When cubic MoNaCs$_2$F$_6$ (Fm$\bar{3}$m) (gap: HSE06, wavelength: 589, thickness: 500) is calculated with r2SCAN with independent particles and HSE06's gap, the electronic permittivity by independent particles is 2.41. We ran DFT (r2SCAN) on rhombohedral Zn$_4$Au$_3$Ru$_2$Sc (R$\bar{3}$m) and found that its net magnetic moment is 0.0 μB/atom. We ran DFT (r2SCAN) on Ni6BeSi2 (P-62m) (no spin) and found that its density is 7.57 g/cm³, its cohesive energy is 4.99 eV/atom and its states at Fermi level is 0.65 per eV per atom. We ran DFT-PBE on SrRh4P12 (Im-3) and found that its net magnetic moment is 0.0 μB/atom.